Simulation summary

[r2SCAN] YOsO₄ (space group P2₁/c): V/N = 12.1 A^3/atom